| compound | space group | method | remark | maximum zone-center phonon frequency (no LO-TO splitting) [cm⁻¹] |
|---|---|---|---|---|
| Cd₃HgS₃Te | P3m1 | r²SCAN | without LO-TO splitting | 283 |